Computed values

With HISS, we obtain for zinc substituting for silicon near the interface of amorphous SiO2 on amorphous InGaZnO4, model 2 (d = 1.6 Å from interface 2 into a-SiO2, local coordination 4 × O) (remark: one site in one model; includes a wider rearrangement of the stack; involves a charge at which the stack's own anions bond to each other; not converged with the cell's size; the same calculation in HSE06 missed its lab check) a transition level above valence band of amorphous InGaZnO4 (+2/+1) of 0.91 eV and a transition level above valence band of amorphous InGaZnO4 (+1/-2) of 1.76 eV. Calculations on O-site N with added H close to the a-Al2O3/a-InGaZnO4 interface (in the amorphous InGaZnO4, 6.5 Å away from interface 1) with DFT-HSE06 (remark: one site in one model; a metastable level; the glass itself may hold the carrier; the passivant doesn't stay bonded at the defect; includes a wider rearrangement of the stack; this method missed its lab check) yield a transition level above valence band of amorphous InGaZnO4 (+3/+2) of 2.42 eV.